- D022 VAl3, +2% isotropic strain within the (110) plane: HSEsol calculated band gap 0.00 eV
- tetragonal Cu2AuGaSe4 in I-42m, No. 121, -1% isotropic strain within the (100) plane: PBEsol energy relative to the unstrained cell 0.338 meV/atom, mean in-plane stress, positive in tension -0.283 GPa